silicon, Cu(Si) defect, charge -2, spin 1/2, about Cs symmetry, nucleus: Si with 4 Si at 2.36 to 2.37 Å, 2.37 Å from the atom with the most spin, mean of 2 alike
functional: PBEsol on HSE06 geometries
atomic spin population (Voronoi partitioning): 0.029 electrons

ruthenium monosilicide (Pm-3m), freestanding 0.41-nm-thick (110)-oriented thin film, 2 monolayers, 300 K, transport along [001]
functional: PBEsol + non-self-consistent spin-orbit coupling on rescaled r2SCAN geometries
remark: not checked against measurements
conductance per unit width in the ballistic limit (Fermi energy shifted by -0.2 eV): 5.43 G₀/nm
conductance per unit width in the ballistic limit (Fermi energy shifted by -0.1 eV): 5.23 G₀/nm
conductance per unit width in the ballistic limit (Fermi energy shifted by +0.1 eV): 5.08 G₀/nm
conductance per unit width in the ballistic limit (Fermi energy shifted by +0.2 eV): 5.05 G₀/nm

second transition state in the aqueous cleavage of the Si-H bond of Si-H on the dimer of a nine-atom cage cut from Si(100) and capped with H (a cluster model of silicon) by HF2⁻, 3 further explicit waters, etchant at 1 mol/L, associative path; at this point: Si-H breaks and H transfer
functional: ωB97M-V/SMD//B3LYP-D4
Wiberg index of the scissile Si–H bond to the leaving group: 0.36
IAO atomic charge at the Si centre: 0.55 e
IAO-derived partial atomic charge on the H being displaced: -0.30 e

Pd adatom on free-standing single-layer 1H-MoS2 under 2% biaxial tensile strain, with one S vacancy in the top face and one in the bottom face as close as possible
functional: HSE06+rVV10 on r2SCAN+rVV10 geometries
remark: the same calculation in r2SCAN+rVV10 missed its lab check
binding energy at the most stable site, relative to the free atom (positive = bound): 4.08 eV
energy of the transition state for crossing the sheet, with the free atom as zero: -1.71 eV
ΔE_min (ref. adatom on pristine sheet): -1.81 eV
energy difference between the penetration transition state and an adatom on the pristine sheet, positive if the transition state is higher: 0.56 eV

gaseous RhH(CO)4, name: tetracarbonylhydridorhodium
functional: ωB97M-V//ωB97X-D3(BJ)
cation energy change on optimisation from the neutral molecule's geometry: -1.02 eV

the reaction SiH4* + Cl* → SiH3* + HCl* on Mo(110) precovered with 8.9 Cl per nm², 1.12 nm² cell
functional: harmonic transition-state theory on optB88-vdW//rev-vdW-DF2
remark: the same calculation in rev-vdW-DF2 missed its lab check on clean surfaces' barriers; the layer rearranges into a higher form than its reference, and a lower one may exist; a lower path, on which other bonds change too, may exist; only an estimate, as no saddle converged
log₁₀(k_−1/s⁻¹), reverse step, per site with θ = 1 for each reacting adsorbate, T = 300 °C: 1.2

aluminum, Zr(Al) defect
functional: RPBE
remark: the same calculation in PBEsol missed its lab check
isotropic elastic dipole (positive for lattice expansion): 3.9 eV

HCHO* → CH2* + O* on Rh(111)
functional: r2SCAN+rVV10//rev-vdW-DF2
remark: not checked against measurements; the slab's lower magnetic state isn't used
ΔE_rxn (species adsorbed separately): -0.43 eV

t-phase HfO2 (P42/nmc) with 3.12% Ca (cation-site basis) and 1.56% compensating O vacancies (O-site basis), polar-phase (111) in-plane lattice, ε_∥ = 0%, this phase in its lowest-energy epitaxial orientation, single quasirandom Hf31CaO63 supercell
functional: DFT (LDA)
remark: the same calculation in r2SCAN+rVV10 missed its lab check; the tetragonal cell is distorted, and is tetragonal only on average
total energy difference with respect to the Pca2_1 ferroelectric film: 39.8 meV per formula unit

gaseous AuMe(CO)⁺, doublet, cation of: carbonyl(methyl)gold
functional: ωB97X-D3(BJ)
shortest center-to-ligand Au-C distance: 2.041 Å
longest Au–C distance from the central atom to a ligand: 2.142 Å
C–Au–C valence angle: 180 deg

NO(ads) on Si-terminated TiSi2(111), C54 phase
functional: detailed balance with unit sticking on r2SCAN+rVV10//rev-vdW-DF2
remark: the same calculation in rev-vdW-DF2 missed its lab check on binding energies
log10 of the rate constant for desorption in s⁻¹ at 200 °C: -9.6
log10 of the rate constant for desorption in s⁻¹ at 300 °C: -5.0
log10 of the rate constant for desorption in s⁻¹ at 400 °C: -1.7

Mn substituting for Ni at the Σ3 (111)[1-10] symmetric tilt grain boundary in CsCl-type NiAl, one solute atom per 0.57 nm²
functional: RPBE
remark: not checked against measurements
solute-induced change in the work of separation per solute atom in the Rice-Wang model, lowest-energy site on either fracture surface (negative = embrittling): -0.14 eV

t-phase Hf0.5Zr0.5O2 (P42/nmc) with 3.12% Ba (cation-site basis) and 1.56% compensating O vacancies (O-site basis), σ = 0, single SQS configuration, Zr16Hf15BaO63
functional: DFT (LDA)
remark: the same calculation in r2SCAN+rVV10 missed its lab check; the tetragonal cell is distorted, and is tetragonal only on average
energy relative to the polar orthorhombic Pca2_1 phase: 21.7 meV per formula unit

C (Fd-3m), Mn on C's site
functional: DFT (r2SCAN)
no. of unpaired electrons for defect charge +1: 2
no. of unpaired electrons for defect charge 0: 1
no. of unpaired electrons for defect charge -1: 0.0
m_loc(Mn), q = +1, PAW-sphere projection: 2.02 μ_B
m_loc(Mn), q = 0, PAW-sphere projection: 1.01 μ_B

monoclinic P21/c Hf0.5Zr0.5O2 co-doped with La (12.5%) and Nb (12.5%) on the cation sublattice, σ = 0, single SQS configuration, Hf12Zr12La4Nb4O64
functional: DFT (r2SCAN)
remark: not checked against measurements
calculated energy gap (counting any defect levels): 3.32 eV

reaction RuO(cymene)* → RuO* + cymene* on Ru(0001), cymene: p-cymene
functional: harmonic transition-state theory on optB88-vdW//rev-vdW-DF2
remark: the same calculation in rev-vdW-DF2 missed its lab check on barriers; only an estimate, as no saddle converged
log10 of the forward rate constant in s⁻¹ at 200 °C: 0.0
log10 of the forward rate constant in s⁻¹ at 300 °C: 2.4
log10 of the forward rate constant in s⁻¹ at 400 °C: 4.0
log₁₀(k_−1/s⁻¹), reverse step, per site with θ = 1 for each reacting adsorbate, T = 300 °C: 0.2